Simulation summary

TaW5 (space group C2/m) was studied in PBEsol, where its elastic Debye temperature equals 362.7 K.

MgCdS2 (space group P-4m2) was studied in HSE06+BSE, where its refractive index at 589 nm with excitons equals 2.453.

Ca2Pd3NiAs4 (space group P-4m2) was studied in LDA, where its density of states within about 0.4 eV of the Fermi level equals 0.523 states/eV per atom.

Within mBEEF, La2Pd5Pt3Al6 (space group Pm) is found to have a calculated band gap of 0.00 eV.

Within r²SCAN+SOC, a neutral Rh vacancy in Sc2Rh6B (space group Fm-3m) (36-atom cell, from the pure elements) (remark: doubtful: it includes the strain energy of another functional's geometry) is found to have a defect formation energy of 2.18 eV.

Hf2GaN (space group P63/mmc) was studied in HSE06 (remark: doubtful: it includes the strain energy of another functional's geometry), where its energy of formation equals -1.17 eV per atom.

Within r²SCAN+D3(BJ), the (001) facet of alpha-AgVO3 (space group C2/c) (10.6 Å slab) is found to have an electron affinity of 4.85 eV.

A neutral missing Si atom (11-fold site) in Ta2Ru3Si2 (space group R3m) (relative to the pure elements, supercell of 28 atoms) was studied in TPSS (remark: doubtful: it includes the strain energy of another functional's geometry), where its defect formation energy equals 5.17 eV.

BaMgGa3 (space group I-4m2) was studied in PET-OMAD-S (machine-learned potential), where its shear modulus (Hill average) equals 27.01 GPa, its Young's modulus (Hill average) equals 66.81 GPa, its elastic constant C11 equals 67.81 GPa, its elastic constant C12 equals 29.38 GPa, its elastic constant C13 equals 29.14 GPa and its elastic constant C33 equals 69.77 GPa.

W incorporated on the Sc sublattice in Sc2C (space group P-3m1) (on 1 of 18 sublattice sites) was studied in HSE06, where its substitution energy equals 1.45 eV.

The (100) facet of DyNi2Ge2 (space group I4/mmm) (8.1 Å slab) was studied in PBEsol, where its mean distance to the nearest neighbour equals 2.424 Å, its distance between the film's outermost nuclei equals 6.565 Å and its shortest distance between two atoms equals 2.291 Å.

Ba incorporated on the La sublattice in double perovskite MgLa2ZrO6 (on 1 of 8 sublattice sites) was studied in r²SCAN+D3(BJ)-ATM, where its net spin moment of the cell equals 0.998 μB and its largest spin moment on one atom equals 0.271 μB.

Sb incorporated on the Si sublattice (site 2 of 7) in 21R-SiC (14.3% Sb-doped) was studied in HSE06, where its calculated widest gap near the Fermi level equals 1.415 eV and its calculated gap between filled and empty levels equals 0.000 eV. Experiment gives undoped SiC (21R, R3m) a band gap of 2.86 eV (exciton energy gap, at 4.2 or 6 K).

Neutral Te on the Ga site (site 2 of 3) in In5Ga3TeSe7 (space group P3m1) (48 atoms/cell) was studied in HSE06+D3(BJ), where its calculated widest gap near the Fermi level equals 0.590 eV and its calculated gap between filled and empty levels equals 0.000 eV.

Within r²SCAN-L, neutral Ti on the La site in BaLaTi2O5 (space group P4/mmm) (relative to the pure elements, supercell of 36 atoms) (remark: doubtful: it includes the strain energy of another functional's geometry) is found to have a defect formation energy of 3.40 eV.

Sb incorporated on the Te sublattice (site 3 of 3) in Pt5Se7Te3 (space group P1) (on 1 of 6 sublattice sites) was studied in r²SCAN+D3(BJ), where its substitution energy equals -0.07 eV.